First-principles data

According to r²SCAN, Al substituting for Ni in L10 NiPt in P4/mmm (1 in 16) has a substitution energy E_sub of -2.24 eV.

At the HSE06 level, silver substituting for zinc (site 1 of 3) in CaZn11 in I41/amd, no. 141 (1/22 substitution) shows a substitution energy E_sub of -0.24 eV.

At the r²SCAN level, germanium substituting for silicon in Sc2Rh5B2Si in P4/mbm, no. 127 (1/4 substitution) shows a substitution energy E_sub of 0.52 eV.

At the SevenNet-l3i5 (machine-learned potential) level, zinc substituting for hafnium in 1T-HfTe2 in P-3m1, no. 164 (1/9 substitution) (remark: doubtful: it includes the strain energy of another functional's geometry) shows a substitution energy E_sub of 2.17 eV.

According to vdW-DF3-opt2, bismuth substituting for yttrium (3-fold site) in Y3InN2 in P63/mmc, no. 194 (1/18 substitution) has a substitution energy E_sub of 2.55 eV.

According to OFR2, Ti substituting for Zr (site 1 of 2) in ZrCo3B2 in R-3m (1 in 6) (remark: doubtful: it includes the strain energy of another functional's geometry) has a substitution energy E_sub of 0.21 eV.

According to MACE-MPA-0 (machine-learned potential), bismuth substituting for lead (site 1 of 2) in ordered Sr0.5Ca0.5PbTe2 in P2/m, no. 10 (1/8 substitution) has a substitution energy E_sub of 1.08 eV.

According to PET-OMat-S+D3(BJ) (machine-learned potential), selenium substituting for sulfur (site 4 of 6) in a sheet of Sb3AsS6 (1/18 substitution) has a substitution energy E_sub of 0.27 eV.

According to MACE-MPA-0 (machine-learned potential), tungsten substituting for molybdenum in Nb2MoRu in Fm-3m, no. 225 (1/8 substitution) has a substitution energy E_sub of 0.34 eV.

According to SevenNet-l3i5 (machine-learned potential), zirconium substituting for tantalum in TiTaCo2Al4 in P4mm, no. 99 (1/4 substitution) (remark: doubtful: it relaxed to a cell whose proportions differ from the given one's by over 8%) has a substitution energy E_sub of -0.15 eV.

At the OFR2 level, Hf substituting for In in wurtzite InN in P63mc (1 in 18) (remark: doubtful: it includes the strain energy of another functional's geometry) shows a substitution energy E_sub of -3.51 eV.

At the SevenNet-0 (machine-learned potential) level, arsenic substituting for sulfur in ordered KLiS0.5Se0.5 in P4mm, no. 99 (1/4 substitution) shows a substitution energy E_sub of 2.27 eV.

At the HSE06 level, lanthanum substituting for yttrium in a sheet of YI3 (1/8 substitution) shows a substitution energy E_sub of -0.34 eV.

According to PBEsol, cadmium substituting for yttrium in tetragonal YSi2 (1/18 substitution) has a substitution energy E_sub of 3.76 eV.

According to AM05, chromium substituting for platinum in Cu3Au-type PtCu3 (1/8 substitution) (remark: doubtful: it includes the strain energy of another functional's geometry) has a substitution energy E_sub of 1.58 eV.

According to r²SCAN, scandium substituting for strontium in Sr2TiTaO6 in Fm-3m, no. 225 (1/8 substitution) (remark: doubtful: the cell's symmetry or starting geometry may have kept it from a lower structure) has a substitution energy E_sub of 3.23 eV.